crystal & space group & functional & result & lab value \\
\hline
Y4Pt3Ga & Pmm2 & DFT (r2SCAN) & density ρ 9.33 g/cm3; decomposition energy (negative if stable) 17 meV/atom; cohesive energy per atom 5.73 eV atom⁻¹; electronic DOS g(E$_F$) 0.66 per eV per atom & - \\
TiNi$_2$B$_4$ & Immm, #71 & DFT (r2SCAN) & density ρ 6.04 g/cm3; decomposition energy (negative if stable) 39 meV/atom; cohesive energy per atom 6.12 eV atom⁻¹; electronic DOS g(E$_F$) 0.38 per eV per atom & - \\
Mg$_5$TeSe$_4$ & I$\bar{4}$, #82 & DFT (r2SCAN) & density ρ 3.41 g/cm3; decomposition energy (negative if stable) 13 meV/atom; cohesive energy per atom 3.47 eV atom⁻¹ & - \\
MnCrF$_5$ & C2/c, #15 & r2SCAN+U & density ρ 3.71 g/cm3; decomposition energy (negative if stable) 15 meV/atom & MnCrF5 (orthorhombic): density = 3.72 g/cm³ \\
TiMnIr$_2$ & P4/mmm, #123 & DFT (r2SCAN) & density ρ 14.14 g/cm3; decomposition energy (negative if stable) -54 meV/atom; cohesive energy per atom 6.32 eV atom⁻¹; electronic DOS g(E$_F$) 0.31 per eV per atom & - \\
SrCaCd$_4$ & Imm2, #44 & DFT (r2SCAN) & density ρ 5.79 g/cm3; decomposition energy (negative if stable) 7 meV/atom; cohesive energy per atom 1.73 eV atom⁻¹; electronic DOS g(E$_F$) 0.57 per eV per atom & - \\
hexagonal ditungsten trinitride & - & r2SCAN+D4 & density ρ 12.12 g/cm3; decomposition energy (negative if stable) 383 meV/atom; electronic DOS g(E$_F$) 0.37 per eV per atom & - \\
Cu5O2(PO4)2 & P-1 & r2SCAN+U+rVV10 & density ρ 4.89 g/cm3; decomposition energy (negative if stable) 13 meV/atom & - \\